Calculated properties

the complex of WO2Cl with SiH3Cl produced in the gas-phase abstraction reaction between WO2Cl2 and SiH3 (doublet state) was studied in PW6B95-D3(BJ)//ωB97X-D3(BJ) (remark: not checked against measurements; strong spin-orbit coupling is left out), where its enthalpy at 298 K relative to the separated reactants equals -50.3 kJ/mol. the fcc Ir(111) / 12.1 B atoms per nm² / fcc Ir(111) junction (listed from the bottom up, close-packed rows parallel, the two leads twinned) was studied in PBEsol + SOC + Landauer transport (remark: the same calculation in r2SCAN missed its lab check on sharp joins of pure metals; an idealized interface), where its specific resistance equals 0.898 fΩ m², its mean electron reflection probability equals 61.9 % and its Landauer conductance per area equals 0.6894 ×10¹⁵ S/m².